Computed values

rev-vdW-DF2 run on CH₂CCH₂/Mo(111) adsorption system finished: zero-point energy change on adsorption = 0.01 eV, net Bader charge on the adsorbate = -1.05 e, work function change on adsorption (one adsorbate per 1.2 nm²) = -0.11 eV, highest harmonic wavenumber of the adsorbate = 3038 cm-1
HSE06 on r2SCAN geometries run on InGaZnO₄ (amorphous), H atom (neighbours Ga at 1.60 Å (which has 3 O); nearest O at 2.62 and 2.77 Å) at an O vacancy holding one H (charge 0; as H on metal; the missing O was bonded to 1 In, 1 Ga and 1 Zn; nearest metals Ga at 1.8 Å, In at 2.0 Å, Zn at 2.5 Å, Zn at 2.8 Å and Ga at 3.6 Å) (remark: a learned potential made the glass; it may ionize in a larger cell; this form is never the stable one in HSE06) finished: net s spin on the atom (in its PAW sphere) = 0.025 electrons
r2SCAN on r2SCAN+rVV10 geometries run on clean Ru(0001) surface, surface Ru atom (bonded to H and 9 Ru, and to C and Si of the adsorbate; 0.1 Å above the adsorbate-free surface's top heavy atom) beside reacted SiMe3Cl (split into C3H9Si (on Ru) and Cl (on Ru)), adsorbed at an areal density of 0.99/nm² (remark: other products may be lower) finished: Bader charge of Ru (ground state) = 0.02 e, Bader charge of Ru (with the core hole, counting its charge) = -0.24 e
r2SCAN+rVV10 run on dehydrated a-SiO₂ (strained, exposed Si sites, 1.4 free OH nm⁻²), C atom (in C4H10Al; bonded to 3 H and C; one of 2 alike) of reacted AlEt3 (split into C4H10Al (on O) and C2H5 (on Si)), adsorbed at an areal density of 0.69/nm² (remark: one small patch, and a learned potential made the glass; the surface is metastable, as it has a lower form; other products may be lower) finished: bond length C-H = 1.09 Å, bond length C-C = 1.54 Å, height above the adsorbate-free surface's top heavy atom = 1.7 Å
harmonic transition-state theory on r2SCAN+rVV10//rev-vdW-DF2 run on H atom transfer from adsorbed SiH₂I₂ to the Si-terminated TaSi₂(101̄2) surface, leaving SiHI₂* (remark: the same calculation in rev-vdW-DF2 missed its lab check on barriers; it probably has a faster way to split; no saddle was found on the path) finished: log10 of the forward rate constant in s⁻¹ (200 °C) = 13.0, log10 of the forward rate constant in s⁻¹ (300 °C) = 13.0, log10 of the forward rate constant in s⁻¹ (400 °C) = 13.0, log10 of the backward rate constant in s⁻¹ (300 °C, per site at unit coverages) = 8.6, log10 of the reaction probability per collision from the gas (300 °C) = 0.0
spin-polarized r2SCAN+rVV10 on geometries relaxed without spin run on short-circuited capacitor of tetragonal P4mm KNbO₃(001) with Ru-terminated RuAl(001) electrodes, 17 cation layers, KO-terminated, CsCl-type RuAl strained to match the film, abrupt interfaces, single domain (remark: the same calculation in r2SCAN+rVV10 missed its lab check; the electrode is strained by up to 5.8%; sensitive to the k-mesh; carriers spilled into the film in r2SCAN+rVV10, so barriers and fields reflect a pinned band edge, not the interface; includes any change in the interface's bonding) finished: change in the electron barrier on polarization switching (pointing away from the electrode minus toward it) = 0.42 eV
transition-state theory on rev-vdW-DF2//r2SCAN+rVV10 run on amorphous HfO₂ with 6.7×10¹⁴ OH/cm², reaction O-H* + HfCp(NMe2)3 → O-Hf(C5H5)(NMe2)2* + HNMe2 (HfCp(NMe2)3 = (cyclopentadienyl)tris(dimethylamido)hafnium), 1.19 nm² periodic slab, gas held at 10 Pa (remark: this method missed its lab check on sticking probabilities; a lower path may exist; one patch of a glass that a learned potential made) finished: log10 of the reverse rate constant in s⁻¹ (250 °C) = 9.2, log10 of the reaction probability per collision (250 °C) = 0.0
DFT-r2SCAN run on amorphous indium gallium zinc oxide with an atomic ratio of In:Ga:Zn = 3:2:1, O atom (bonded to 3 In and 1 Zn; to 2 In and 1 Zn without the defect; 3.59 Å from the defect) at an O vacancy (charge +2; the missing O was bonded to 4 In; nearest metals In at 2.4 Å, In at 2.6 Å, In at 2.6 Å, In at 2.7 Å and Ga at 3.8 Å) (remark: such values missed their lab check; a learned potential made the glass) finished: quadrupole coupling C_Q of ¹⁷O = 3.23 MHz, field-gradient asymmetry η = 0.34
transition-state theory on optB88-vdW//r2SCAN+rVV10 run on bare W(110), reaction EtSH → SEt* + H* (by S-H scission; EtSH = ethanethiol), 1.13 nm² cell, gas at 10 Pa (remark: r2SCAN+rVV10 missed its lab check on sticking probabilities; an upper limit; no saddle was found) finished: log10 of the net rate per site in s⁻¹, ignoring competing reactions (150 °C) = 4.5, log10 of the net rate per site in s⁻¹, ignoring competing reactions (250 °C) = 4.5, log10 of the net rate per site in s⁻¹, ignoring competing reactions (350 °C) = 4.4, log10 of the net rate per site in s⁻¹, ignoring competing reactions (450 °C) = 4.4
LC-ωPBE-D3(BJ)/SMD//B3LYP-D4 with no outer waters run on aqueous conversion of [In(C2H3O3)(H2O)4]²⁺ (octahedral, singlet, ligand bound by 1 alcohol OH and 1 carboxyl O, protonated at coordinated alcohol O) to [In(C2H3O3)(H2O)6]²⁺ (dodecahedral, singlet, ligand bound by 1 alcohol OH and 1 carboxyl O, protonated at coordinated alcohol O), balanced by liquid water; ligand, in any protonation state: glycolate (remark: not checked against measurements) finished: standard Gibbs energy change at 25 °C = 36.6 kJ/mol
optB88-vdW//rev-vdW-DF2 run on H atom transfer from adsorbed Ru(C₂H₅)F₄ to the Al-terminated RuAl(100) surface, leaving Ru(C₂H₄)F₄* (remark: this method puts whole depositions too far uphill) finished: reaction energy (each species adsorbed separately) = -0.05 eV
transition-state theory on ωB97M-V//r2SCAN+rVV10 run on amorphous Ta2O5 with 4.7 OH per nm², reaction O-H* + Ru(tmm)(CO)3 → O-Ru(CO)3(tmm·H)* (Ru(tmm)(CO)3 = tricarbonyl(trimethylenemethane)ruthenium) at a full inhibitor layer of bis(dimethylamino)dimethylsilane (bound by SiMe2(NMe2)2 + H* → SiC4H12N* + C2H7N; 3.1 per nm²), less one molecule per cell,, 1.27 nm² cell, gas at 10 Pa (remark: not checked against measurements; from a constrained structure, not a true saddle; one patch of a glass that a learned potential made; the slab has a lower form; with estimated vibrations) finished: Arrhenius activation energy of the reaction from the adsorbed state (250 °C) = 1.16 eV, log10 of the rate constant of the reaction from the adsorbed state in s⁻¹ (250 °C) = 1.8, log10 of the reverse rate constant in s⁻¹ (250 °C) = 2.0, log10 of the forward rate per site in s⁻¹, ignoring the reverse reaction (250 °C) = -7.3
DFT-r2SCAN run on bixbyite In₂O₃ (Ia3̄), vacancy on the In sublattice complexed with H in an interstitial position, charge -2, C1 symmetry, local vibrational mode: the 3rd highest of 3, a bend or wag of H across its bond to O finished: harmonic wavenumber = 784 cm-1, harmonic wavenumber (¹⁸O in place of ¹⁶O at an O 0.99 Å from the defect's H) = 779 cm-1
DFT-HSE06 run on wurtzite CdSe (P6₃mc), Ru substituting for Cd finished: distance from the Ru atom to its nearest neighbour, Se (charge +2) = 2.36 Å, displacement of the Ru atom from the lattice site (charge +2) = 0.03 Å, distance from the Ru atom to its nearest neighbour, Se (charge 0) = 2.56 Å, displacement of the Ru atom from the lattice site (charge 0) = 0.02 Å
LAK on r2SCAN geometries run on amorphous indium gallium zinc oxide with an atomic ratio of In:Ga:Zn = 2:1:1, In atom (bonded to 5 O; 2.95 Å from the defect) at an O vacancy holding two H (charge +2; as one H on metal and a hydroxyl; the missing O was bonded to 4 In; nearest metals In at 2.0 Å, In at 2.3 Å, In at 2.4 Å, In at 2.7 Å and In at 3.6 Å) (remark: such values missed their lab check, which had only other elements; a learned potential made the glass) finished: quadrupole coupling C_Q of ¹¹⁵In = 171 MHz
rev-vdW-DF2 run on the reaction NCCN* → CCN* + N* on Rh(111) (remark: not checked against measurements) finished: reaction energy (each species adsorbed separately) = -1.03 eV
LAK on r2SCAN geometries run on amorphous indium zinc oxide with an atomic In:Zn ratio of 1:3, O atom (bonded to 2 In and 2 Zn; 3.63 Å from the defect) at an O vacancy holding two H (charge 0; as two H on metals; the missing O was bonded to 2 In and 2 Zn; nearest metals Zn at 1.9 Å, Zn at 2.3 Å, In at 2.4 Å, In at 2.6 Å and Zn at 2.7 Å) (remark: such values missed their lab check; a learned potential made the glass; includes a lasting rearrangement of the glass) finished: quadrupole coupling C_Q of ¹⁷O = -1.27 MHz
harmonic transition-state theory on r2SCAN+rVV10//rev-vdW-DF2 run on the reaction SiHN(CH3)2* → N(CH3)2* + SiH* on Si-terminated tetragonal WSi2(112) (remark: the same calculation in rev-vdW-DF2 missed its lab check on barriers) finished: log10 of the backward rate constant in s⁻¹ (300 °C, per site at unit coverages) = 10.8
scalar-relativistic LDA run on neutral Li atom interacting with a neutral Kr atom in vacuum, lowest-energy electronic solution found, head-on encounter, energy as ECM (remark: not checked against measurements) finished: distance of closest approach (at 1 eV) = 1.887 Å, distance of closest approach (at 3 eV) = 1.625 Å, distance of closest approach (at 10 eV) = 1.323 Å, distance of closest approach (at 30 eV) = 1.027 Å, distance of closest approach (at 100 eV) = 0.706 Å, distance of closest approach (at 300 eV) = 0.4868 Å
ωB97M-V/SMD//B3LYP-D4 with no outer waters run on [MoOF₄(H₂O)] (solvent: water), distorted octahedron, spin multiplicity 1 finished: lowest Wiberg bond order from Mo to F = 0.70, highest Wiberg bond order from Mo to F = 0.71, Wiberg bond order from Mo to oxo = 2.00, Wiberg bond order from Mo to water = 0.18
HSE06-D3(BJ)//r2SCAN+rVV10 run on native copper oxide modeled as Cu₂O(100) with 5.6 bridging OH nm⁻², reaction C3H9OSi* + H2O → C3H10OSi + OH* at a full inhibitor layer of (dimethylamino)trimethylsilane (bound by SiMe3(NMe2) + H* → SiC3H9* + C2H7N; 2.8 per nm²), surface cell area 1.43 nm² (remark: r2SCAN+rVV10 missed its lab check on layers' densities and losses) finished: reaction energy (from the separated reactants to the separated products) = 0.54 eV
r2SCAN on HSE06 geometries run on theta-Al₂O₃, vacancy on the Al sublattice complexed with a vacancy on the O sublattice, charge 0, spin 1/2, on the Al site with 4 O at a mean 1.77 Å and the O site with 3 Al at a mean 1.83 Å, about Cs symmetry, nucleus: Al with 4 O at 1.75 to 1.81 Å, 3.13 Å from the atom with the most spin, mean of 2 alike finished: quadrupole coupling eQVzz/h of ²⁷Al = 5.58 MHz, net spin on the atom (in its Voronoi cell) = -0.001 electrons
rev-vdW-DF2//PBE0-D3(BJ) run on gas-phase reaction Al(CH3CH(CH3)O)Cl2 → AlHCl2 + CH3C(CH3)O (remark: the same calculation in ωB97M-V missed its lab check on main-group barriers; the saddle lies below the separated products) finished: activation enthalpy at 298 K (one step) = 102.5 kJ/mol
rev-vdW-DF2//r2SCAN+rVV10 run on dimerized Si(100)-(2×1) with one terminal Si-H bond per dimer atom, etch step (*Si)2(*SiH)SiF + HF(g) → (*Si)2SiF2 + *SiH2 (HF breaking the Si-Si dimer bond; doped with P; P in place of a subsurface Si, two bonds from the site), cell area 1.18 nm² (remark: not checked against measurements; a state is metallic, and so sensitive to the k-mesh; for very heavy doping, and the dopant's effect is uncertain by about 0.1 eV) finished: reaction energy (from the separated reactants to the product) = -1.25 eV
r2SCAN with HSE06 band edges + a polaron self-interaction correction run on tetragonal BaTiO₃, Mg substituting for Ti (remark: the perfect host is probably unstable at 0 K; a charge may not be stable) finished: zero phonon line (electron capture at charge -1) = 2.85 eV, relaxation energy (electron capture at charge -1) = 1.03 eV, mean phonon energy (electron capture at charge -1) = 53 meV, lower bound on the Huang Rhys factor (electron capture at charge -1) = 19.3, classical barrier to nonradiative capture (electron capture at charge -1) = 0.81 eV, emission width at 300 K (electron capture at charge -1) = 0.63 eV
r2SCAN+rVV10 run on one Ru atom on free-standing graphene with a single C vacancy, at 2% biaxial tension, where it lands (remark: this method missed its lab check) finished: distance from the sheet's mid-plane = 1.15 Å
RPBE+D4 run on interstitial F at the coincidence interface of C54 TiSi2(001) with two sheets of graphene, one solute atom per 0.59 nm², matched at 1:4 surface cells, rotated by 0.1°, graphene strained by -2.8% and -3.4%, with a the shortest axis and c the longest (remark: the same calculation in r2SCAN missed its lab check; an idealized interface, with no sites tried inside the graphene) finished: Rice-Wang change in the work of separation per solute atom (negative if embrittling) (solute on the graphene fracture surface) = 2.54 eV
HISS run on dangling orbital on arsenic back-bonded to one In and two Ga atoms close to where Al₂O₃ meets the In₀.₅Ga₀.₅As(110) surface, 0.6 Å into the In₀.₅Ga₀.₅As from interface 1, its upper (110) face against Al₂O₃ (remark: one site in one model; the defect moves or rebonds away from this site; a charge may be bound only by the small cell; the same calculation in HSE06 failed its lab check on Si and SiC) finished: transition level above valence band of In0.5Ga0.5As (0/-1) = 0.11 eV
LAK on r2SCAN geometries run on amorphous indium gallium zinc oxide with an atomic ratio of In:Ga:Zn = 2:1:2, O atom (bonded to 1 In, 1 Ga and 3 Zn at 1.86 to 2.49 Å), pristine structure from quench run 4 (remark: such values missed their lab check; a learned potential made the glass; the sign means little, as η is near 1) finished: quadrupole coupling C_Q of ¹⁷O = -1.61 MHz
ωB97X-D3(BJ) run on transition state of the gas-phase oxidative addition CoCp(CO) + HCl → CoHCpCl(CO), triplet channel finished: magnitude of the imaginary frequency = 610 cm-1, total Hirshfeld charge on the first reactant's atoms = 0.20 e, net spin population on the first reactant's atoms = 2.02